First-principles data

AuTi3 (P4/mmm), biaxially strained by +2% in the (001) plane by EAM (force field) (remark: doubtful: it relaxed to a cell whose proportions differ from the given one's by over 8%) -> lowest optical phonon at the zone centre (negative if imaginary) 85.64 cm⁻¹
HfCu2BaS4 (I222) by PET-OMAD-S (machine-learned potential) -> energy of formation -1.15 eV/atom
Ni2SrSi2 (I4/mmm) by HSE06 hybrid DFT (remark: doubtful: it includes the strain energy of another functional's geometry) -> energy of formation -0.51 eV/atom
WRe2O8 (P-3m1) by r2SCAN+rVV10 -> calculated band gap 0.00 eV